First-principles data

lacunar spinel Mo₄AlS₈ [F-43m]
functional: WC
remark: doubtful: the smearing may have much effect on the result
magnetic moment per atom: 0.00 μB/atom

cubic perovskite BiAlO₃, initialized in the R-3m phase
functional: DFT-PBEsol
E_f: -2.15 eV atom⁻¹

Ir3Ni2Si10 [I4/mmm]
functional: DFT-PBE
electronic density of states near the Fermi level (within about 0.4 eV): 0.250 states/eV per atom

Zn₂TiSnO₆ [R3], uniaxial strain ∥ [0001]: +1.5%, transverse dimensions constant
functional: DFT-PBEsol
electron band mass: 1.27 m_0

CuAlTi₂O₆ [R3], uniaxial strain ∥ [1-100]: -3%, transverse dimensions constant
functional: DFT-PBE
lowest optical phonon frequency at Γ (imaginary shown as negative): 86.87 1/cm

LaFeSi [P4/nmm], -1% [110] uniaxial strain
functional: DFT-PBE
electronic density of states near the Fermi level (within about 0.2 eV): 0.963 states/eV per atom
strain energy per atom: 1.151 meV atom⁻¹
σ (uniaxial, tension positive): -1.695 GPa

orthorhombic PdSn, (010) in-plane biaxial strain of -0.5%
functional: PW91
electronic density of states near the Fermi level (within about 0.2 eV): 0.238 states/eV per atom

PdCoOS [R3m]
functional: DFT-PBEsol
remark: doubtful
electronic density of states near the Fermi level (within about 0.2 eV): 0.406 states/eV per atom

TlReS₄ [I4₁/amd]
functional: DFT-PBE
atomic volume: 31.5 A^3/atom

YScAlN₃ [Imm2], (001) in-plane biaxial strain of +3.6%
functional: DFT-r2SCAN
harmonic average of the effective mass of holes over crystal directions: 0.463 m_0
strain energy per atom: 38.55 meV atom⁻¹
⟨σ∥⟩ (tension positive): 14.26 GPa

VMoSe₃S [P3m1], at 2 gigapascals
functional: PBE+D3(BJ)
cell length a: 3.223 angstrom
c lattice constant: 12.09 angstrom
theoretical density: 6.350 g/cm3
mean NN distance: 2.449 angstrom
shortest V–X distance (X in the first shell): 2.455 angstrom
maximum distance from V to its first-shell neighbors: 2.458 angstrom

B₈N₆PAs [Pmm2], at 1.5 gigapascals
functional: PET-MAD-S 1.6+D3(BJ) (machine-learned potential)
atomic volume: 10.4 A^3/atom